Calculated properties

Formula & Symmetry & System & Theory & Remark & Result \\
\hline
Ta & Im-3m & coherent twin boundary on (112), laterally displaced from the ideal structure & r²SCAN & rough & dilatation normal to the fault plane 0.04 Å \\
amorphous TiO2 surface bearing 4.1 OH groups per nm² & - & reaction [C2H3O2]* + HfCl4 → Cl* + [C2H3O2]HfCl3* at a full inhibitor layer of acetic acid (bound by AcOH + OH* → C2H3O2* + H2O; 4.1 per nm²), less one molecule per cell,, 1.46 nm² supercell, gas pressure 10 Pa & transition-state theory on HSE06-D3(BJ)//r2SCAN+rVV10 & not checked against measurements; one patch of a glass that a learned potential made; the product can fall back, so it assumes a further step that takes 1 s; with estimated vibrations & log10 of the net turnover frequency in s⁻¹ at 150 °C, neglecting competing reactions 0.9; log10 of the net turnover frequency in s⁻¹ at 250 °C, neglecting competing reactions 0.4; log10 of the net turnover frequency in s⁻¹ at 350 °C, neglecting competing reactions -1.6 \\
V_O in a-In-Ga-Zn-O (In:Ga:Zn = 4:2:3) & - & average of all samples & DD-PBE0 & a learned potential made the glass; not checked against measurements & activation energy for long-range migration out of the deepest trap site, charge +2 1.48 eV \\
wurtzite ZnO containing 8.33 at.% calcium relative to total cations & - & (0001) film, -1% epitaxial strain, one Zn44Ca4O48 SQS supercell & r2SCAN+rVV10 & not checked against measurements & lattice parameter a 3.238 Å; c lattice parameter 5.270 Å \\
freestanding (101)-oriented tetragonal HfO2 (P42/nmc) thin film with a thickness of 5 cation layers & - & hkl for a 3.6 × 3.6 × 5.2 Å cell, surface substitution of 1 × (2 N for 3 O) per 45 Å² cell per side & LDA on r2SCAN+rVV10 geometries & not checked against measurements; it may have no barrier to the lower form; only metastable & surface energy γ (mean of both faces, relative to the crystal and free NH3 and H2O at 0 K) 3.31 J m-2; energy with respect to the bulk monoclinic (P21/c) phase and isolated NH3 and H2O molecules at 0 K 1038.4 meV per cation; reaction energy ΔE of the bare slab with NH3, giving off H2O, per 3 O removed and 2 N incorporated (ΔE < 0 favourable) 5.117 eV; abs. face-to-face vacuum-level offset 0.00 eV \\
SiF2CH3(ads) → SiFCH3(ads) + F(ads) on Si-terminated Mo3Si(110) & - & - & optB88-vdW//rev-vdW-DF2 & not checked against measurements & ΔE_rxn (species adsorbed separately) 0.21 eV \\
Cu & Fm-3m & solute W on the (111) surface, unreconstructed stepped (332) surface, 11.7 Å wide terraces, close-packed B steps with triangular microfacets, one first-layer Cu at the terrace center replaced by W every 7.6 Å parallel to the step & PBEsol & - & height relative to the unrelaxed terrace -0.06 Å; d_min(W-Cu) 2.51 Å \\
oxygen vacancy (V_O) close to the interface between amorphous HfO2 and amorphous InGa3Zn2O8 & - & 2.6 Å into the amorphous InGa3Zn2O8 from interface 2, total charge +2, reaction: H in the O vacancy + H on a nearby anion → the vacancy + H2 & r2SCAN + harmonic transition-state theory & one path at one site in one model; only H's modes are counted; no tunnelling; not checked against measurements & k_r,H/k_r,D at 125 °C 2.0; k_r,H/k_r,D at 400 °C 1.9 \\
SiO2(101) (α-cristobalite, 4.9 single silanols/nm²) & - & band of the O-H stretch of weakly hydrogen-bonded OH bonded to Hf and Si (one mode per cell) at the reacting site after the step O-HfCl3* + N2H4 → O-HfCl2(NHNH2)* + HCl (earlier: HfCl4 binds at O-H and loses Cl as HCl), 1.6 nm² surface cell & r2SCAN+rVV10 & such values missed their lab check in r2SCAN+rVV10; the product may have lower forms; rough for a hydrogen-bonded group & anharmonicity-corrected wavenumber (Morse model) 3425 cm-1 \\
polar orthorhombic (Pca21) ZrO2 with Mn on 3.12% of the cation sites and compensating vacancies on 1.56% of the O sites & - & stress-free, one quasi-random Zr31MnO63 cell, single domain, axis 1 the long one and 3 along the polarization as counted from fluorite & LDA & not checked against measurements & elastic constant C11 381 GPa; elastic constant C22 377 GPa; elastic constant C33 369 GPa; elastic constant C23 130 GPa; elastic constant C13 126 GPa; elastic constant C12 158 GPa \\
Mo(110) slab with a p(2×1) array of O adatoms in threefold-coordinated hollows (½ monolayer) & - & O atom (bonded to H and C; donating an H bond to O) of intact adsorbed tBuCOOH, adsorbate coverage of 0.89 per nm² & RPBE ΔSCF on r2SCAN+rVV10 geometries & its lab check passed, but had no case like this & oxygen 1s electron binding energy below the Fermi level after calibration against a single experimental peak 533.13 eV \\
the reaction Cu(CH3)* → Cu* + CH3* on Al-terminated θ-CuAl2(001) & - & - & harmonic transition-state theory on RPBE//rev-vdW-DF2 & the surface itself rearranges; the saddle has no imaginary mode on a rigid slab & log10 of the reverse rate coefficient in s⁻¹ per surface site at 300 °C, for unit coverages of the reacting species 7.5 \\